| Compound | Space group | Case | Method | Result |
|---|---|---|---|---|
| La₃YO₆ | Ia-3, cubic | - | HSE06 hybrid DFT | calculated least direct gap 4.80 eV; calculated band gap with spin-orbit coupling 4.54 eV; density 5.75 g/cm³; energy above competing phases 21 meV/atom |
| Ag₂GeSeS₂(010) surface | Cc, monoclinic | - | r2SCAN meta-GGA | surface energy 0.31 J/m² |
| LiZrSb | P4/nmm, tetragonal | - | r²SCAN+D4, from the Fermi surface | mean plasma frequency 2.64 eV |
| Ca₃SnSe₄(110) surface | P4/mmm, tetragonal | - | r2SCAN meta-GGA | surface energy 0.35 J/m² |
| Zr2Zn | I4/mmm | (211) surface | r²SCAN+rVV10 | surface energy 2.09 J/m² |
| Ho3N2Se | P-3m1 | spin-orbit: if heavy | r2SCAN meta-GGA | logarithmic mean energy of the phonons that couple in r2SCAN, with any correction for spin-orbit coupling 24.8 meV; product of λ and the phonons' mean square energy in r2SCAN, with any correction for spin-orbit coupling 301 meV² |
| NaZn₄Sb₃ | P6₃/mmc, hexagonal | - | DFT (PBEsol) | net moment 0.00 μB per atom |
| cesium fluorosulfite (CsSO₂F) | Pnma, orthorhombic | - | perturbation theory (r²SCAN) | electronic permittivity, as AMSET was given it 2.3 |